Simulation summary

DFT-PBE run on LaLuAl2O6 [I-42m], +0.75% biaxial strain in the (001) plane finished: lattice strain perpendicular to the (001) planes = -0.547 %
DFT-PBEsol run on orthorhombic Pb₂TiSnO₆ [Pmm2, No. 25], +5.4% shear, axes [010] and [001] finished: m_e* = 0.57 m_0
WC run on orthorhombic bismuth niobate [Pnna, No. 52], +4.5% shear, axes [100] and [010] (remark: doubtful) finished: m_e* = 0.93 m_0
MACE-MPA-0 (machine-learned potential) run on Hf2ZrTi3N6 [Cm], -2% biaxial strain in the (001) plane finished: volume = 10.6 Å³ per atom